r2SCAN on r2SCAN+rVV10 geometries predicts that an O atom (in C2H6InO3; bonded to 2 O) of the adsorbed product of the step O-InMe2* + O3 → O-InMe(CH2-OOOH)* (earlier: InMe3 binds at O-H and loses Me as CH4) on (101) face of alpha-cristobalite SiO2 carrying 4.9 hydroxyls per square nanometre as single silanols (adsorbed at an areal density of 0.61/nm²) (remark: the product may have lower forms) has a Bader charge of O (ground state) of -0.09 e.
r2SCAN on r2SCAN+rVV10 geometries gives an O atom (bonded to C, and to Hf of the surface; accepting an H bond from O) of intact adsorbed hexafluoroacetylacetone (enol) on F-terminated m-HfO2(-111) (18.3 F nm⁻²) (adsorbed at an areal density of 0.76/nm²) (remark: the surface is metastable, as it has a lower form; a bond of the surface opens) a Bader charge of O (ground state) of -1.21 e, a Bader charge of O (with the core hole, counting its charge) of -0.73 e and an adsorbate's gain of Bader electrons with the core hole (which overstates the charge transfer) of 0.12.
r2SCAN on r2SCAN+rVV10 geometries gives a surface O atom (bonded to 2 Al, and to Si of the adsorbate; 0.1 Å above the adsorbate-free surface's top heavy atom; one of 2 alike) beside the adsorbed product of the step O-H* + O-SiMe2(NMe2)* → (O)2SiMe2* + HNMe2 (earlier: SiMe2(NMe2)2 binds at O-H and loses NMe2 as HNMe2) on hydroxylated (0001) surface of α-Al2O3 with a bridging OH density of 15.3 nm⁻² (adsorbed at an areal density of 0.73/nm²) (remark: the product may have lower forms) a Bader charge of O (ground state) of -1.65 e, a Bader charge of O (with the core hole, counting its charge) of -0.94 e and a range of the initial-state O 1s shifts over the like atoms (highest less lowest) of 0.12 eV.